cubic AlNaCs2F6 in #225 was studied in r2SCAN, where its calculated Eg^dir equals 8.068 eV.